Calculated properties

rVV10 predicts that a 2D sheet of rhombohedral InSb₂Se [R3m] (number of layers: 1) has an electronic DOS in a window of about ±0.2 eV centered on the Fermi energy of 0.621 states/eV per atom.
BEEF-vdW predicts that Zr5Ru4Cu [P4/mmm] has an electronic DOS in a window of about ±0.2 eV centered on the Fermi energy of 0.500 states/eV per atom.
OFR2 predicts that tetragonal Al₈In [I4/mmm] has an electronic DOS in a window of about ±0.2 eV centered on the Fermi energy of 0.424 states/eV per atom.
r2SCAN predicts that the (101̄0) surface plane of trigonal Au₄Y₂Mg₃ [P3̄m1] (4.1 Å thin film) has an electronic DOS in a window of about ±0.2 eV centered on the Fermi energy of 0.521 states/eV per atom.